Formula  Symmetry  Case  Theory  Remark  Result
bcc Fe grain boundary (symmetric tilt, Σ19, GB plane (532), rotation axis [-111])  -  -  DFT-r2SCAN  r2SCAN probably overstates its magnetism; may depend on the cell's size  radius of the largest interstitial hole, to the nearest nucleus 1.75 Å
(0001) face of ruthenium with 25% of its hcp hollows filled by oxygen in a 2×2 superstructure  -  surface O atom (bonded to 3 Ru, and to Mo of the adsorbate; level with the adsorbate-free surface's top heavy atom) beside intact adsorbed MoCl5, surface concentration Γ = 0.99 nm⁻²  r²SCAN ΔSCF on r²SCAN+rVV10 geometries  its lab check passed, but had no case like this; at best metastable, as a reacted form is lower  EB(O 1s) (EF = 0, calibrated to one experimental line) 530.78 eV
amorphous In2O3  -  O atom (neighbours In at 2.10 Å (which has 5 O), In at 2.25 Å (6 O), In at 2.25 Å (6 O), In at 2.30 Å (6 O)), melt-quench model no. 1, without defects, 1 eV smearing, energy calibration from the experimental ZnO peak position  LAK with a full core hole on r²SCAN geometries  such values missed their lab check; a learned potential made the glass  onset energy of the oxygen K-edge NEXAFS spectrum at the 0.25 Mb level 531.61 eV; normalized first moment of the O K-edge XAS spectrum over 528–548 eV 537.82 eV; position of the 1st of 2 absorption peaks at the O K edge 533.5 eV; O K-edge photoabsorption peak location (no. 2 of 2) 537.0 eV
amorphous InGaZnO4  -  O atom (neighbours Ga at 1.85 Å (which has 4 O), In at 2.12 Å (5 O), In at 2.15 Å (5 O); 3.6 Å from the defect) at an O vacancy (charge 0; the missing O was bonded to 3 In and 1 Ga; nearest metals Ga at 1.4 Å, In at 1.9 Å, In at 2.2 Å, In at 2.6 Å and Ga at 3.4 Å)  HSE06 ΔSCF on r²SCAN geometries  not checked against measurements; a learned potential made the glass  ΔBE(O 1s) relative to the O mean in the defect-free film -0.16 eV
[Fe(C2H8N2)(OH)(H2O)3]²⁺(aq)  -  octahedral, sextet, ligand bound by 2 amine N; ligand, in any protonation state: ethylenediamine  ωB97M-V/SMD//B3LYP-D4 with no outer waters  -  E_HOMO -10.542 eV; LUMO energy level (E_LUMO, potentially a diffuse state) -1.100 eV; continuum solvation energy -887.9 kJ/mol; dipole moment about the center of mass 7.24 D
aqueous conversion of [SnF(OH)(H2O)2] (seesaw, singlet) to [SnF(OH)] (bent, singlet)  -  balanced with H2O(l)  ωB97M-V/SMD//B3LYP-D4 with no outer waters  not checked against measurements  ΔG°(25 °C) 11.1 kJ/mol
an isolated pair of neutral He and Co atoms  -  lowest electronic state found, relative to the separate atoms  scalar-relativistic r²SCAN  not checked against measurements; r2SCAN's free Co atom has a configuration that isn't the lowest in CCSD(T)  interaction energy at a separation of 1.6 Å 0.605 eV; interaction energy at a separation of 1.8 Å 0.354 eV; interaction energy at a separation of 2 Å 0.238 eV; interaction energy at a separation of 2.2 Å 0.157 eV; interaction energy at a separation of 2.4 Å 0.103 eV; interaction energy at a separation of 2.6 Å 0.066 eV
HfO2 (polar orthorhombic Pca2₁) doped with Gd on 6.25% of the cation sublattice and charge-balanced by vacancies on 1.56% of O sites  -  fully relaxed, single Hf30Gd2O63 SQS  r²SCAN+rVV10  -  mean BEC of Gd 4.02 e; mean BEC of Hf 5.17 e; mean BEC of O -2.59 e
zinc-blende BP  No. 216  substitutional H on the P site (HP)  r²SCAN with HSE06 band edges  -  lower limit of the stable charge states -1 e
gas-phase reaction Mo(NH2)6 → Mo(NH2)5 + NH2  -  -  a collision-limit estimate on PBE0-D3(BJ)  not checked against measurements  upper-limit estimate of log10(k∞ / s⁻¹) at T = 200 °C 4.5; upper-limit estimate of log10(k∞ / s⁻¹) at T = 300 °C 7.3; upper-limit estimate of log10(k∞ / s⁻¹) at T = 400 °C 9.2
Al3Zr  I4/mmm  antisite disorder, D023 structure, long-range order parameter 0.00, where 1 is ordered and 0 random  r²SCAN on PBEsol geometries  the lattice partly rebuilt itself on relaxing; a cell changed shape, which a film might not allow  g(EF), electronic density of states per atom at the Fermi level 0.48 states/(eV atom); total energy per atom referenced to the perfect lattice 0.309 eV atom⁻¹
wurtzite ZnO  P63mc  Br on O's site, charge +1  DFT-r2SCAN  -  ⟨q_Bader⟩ over 4 Zn atoms at 2.5 Å from the defect centre 1.22 e; ⟨q_Bader⟩ over 11 O atoms at 3.3 Å from the defect centre -1.27 e; q_Bader(Zn) for one atom 3.3 Å from the defect center 1.29 e